We ran HSE06 hybrid DFT on the F_C–V_C pair in 4H-silicon carbide (most stable geometry for each charge state) (remark: its two charges lie on unlike sites or axes; not checked against measurements) and found that its transition level above the valence band top at a hydrostatic volume change of +1.5% (+1/0) is 2.195 eV, its transition level above the valence band top at +2% biaxial strain in the (001) plane (+1/0) is 1.781 eV and its transition level above the valence band top at +1% strain under uniaxial stress along [100] in the most favourable orientation (+1/0) is 2.100 eV. When the N_Si–Zn_Si pair in diamond cubic silicon (most stable geometry for each charge state) is calculated with HSE06 hybrid DFT (remark: it may have changed its form), the transition level above the valence band top at a hydrostatic volume change of +1.5% (0/-1) is 0.242 eV and the transition level above the valence band top at +2% biaxial strain in the (001) plane in the most favourable orientation (0/-1) is 0.150 eV. When the W_Ga defect in IGZO (P2/m) (cation-ordered supercell, global-minimum configuration found per charge state) is calculated with HSE06 hybrid DFT (remark: the supercell may bias an open shell's anisotropy; a charge isn't stable at this strain; not checked against measurements), the transition level above the valence band top at a hydrostatic volume change of +1.5% (+2/+1) is 3.029 eV and the transition level above the valence band top at +2% biaxial strain in the (001) plane (+2/+1) is 2.940 eV. We ran HSE06 hybrid DFT on the Ge_Zn defect in sphalerite (zinc sulfide) (most stable geometry for each charge state) (remark: a charge isn't stable at this strain; not checked against measurements) and found that its transition level above the valence band top at a hydrostatic volume change of +1.5% (+2/+1) is 1.658 eV, its transition level above the valence band top at +2% biaxial strain in the (001) plane (+2/+1) is 1.563 eV, its transition level above the valence band top at -1% strain under uniaxial stress along [110] (+2/+1) is 1.609 eV and its transition level above the valence band top at +1% strain under uniaxial stress along [110] (+2/+1) is 1.627 eV. When a vacancy of La next to a vacancy of O in rhombohedral LaAlO3 (R-3c) (in its lowest form at each charge) is calculated with HSE06 hybrid DFT (remark: rough, as the host's stress is far from linear; the supercell may bias an open shell's anisotropy; depends on the cell's size; a charge isn't stable at this strain; not checked against measurements), the transition level above the valence band top at a hydrostatic volume change of +1.5% (+1/0) is 0.615 eV and the transition level above the valence band top at -1% strain under uniaxial stress along [100] in the most favourable orientation (+1/0) is 0.468 eV. We ran HSE06 hybrid DFT on the F_O–V_La pair in A-type lanthanum oxide (most stable geometry for each charge state) (remark: the supercell may bias an open shell's anisotropy; not checked against measurements) and found that its transition level above the valence band top at a hydrostatic volume change of +1.5% (-3/-4) is 5.239 eV, its transition level above the valence band top at -2% biaxial strain in the (001) plane (-3/-4) is 5.376 eV, its transition level above the valence band top at -1% strain under uniaxial stress along [100] in the most favourable orientation (-3/-4) is 5.254 eV and its transition level above the valence band top at +1% strain under uniaxial stress along [100] in the most favourable orientation (-3/-4) is 5.243 eV. We ran HSE06 hybrid DFT on the V_Ti defect in anatase (titanium dioxide) (most stable geometry for each charge state) (remark: an unsure charge correction; a doubtful state; the supercell may bias an open shell's anisotropy; it may have changed its form; not checked against measurements) and found that its transition level above the valence band top at a hydrostatic volume change of +1.5% (0/-4) is 1.895 eV and its transition level above the valence band top at +2% biaxial strain in the (001) plane (0/-4) is 1.734 eV. When the Al_In–N_O pair in bixbyite indium oxide (Ia-3) (most stable geometry for each charge state) is calculated with HSE06 hybrid DFT (remark: the supercell may bias an open shell's anisotropy; a charge isn't stable at this strain; not checked against measurements), the transition level above the valence band top at a hydrostatic volume change of +1.5% (+2/+1) is 2.011 eV and the transition level above the valence band top at +2% biaxial strain in the (001) plane in the most favourable orientation (+2/+1) is 2.050 eV. We ran HSE06 hybrid DFT on the B_Si–H_i pair in disilicon dinitride oxide (Cmc2_1) (most stable geometry for each charge state) (remark: the supercell may bias an open shell's anisotropy; a charge isn't stable at this strain; not checked against measurements) and found that its transition level above the valence band top at a hydrostatic volume change of +1.5% (+1/0) is -0.003 eV, its transition level above the valence band top at +2% biaxial strain in the (001) plane (+1/0) is -0.391 eV and its transition level above the valence band top at +1% strain under uniaxial stress along [100] (+1/0) is -0.053 eV.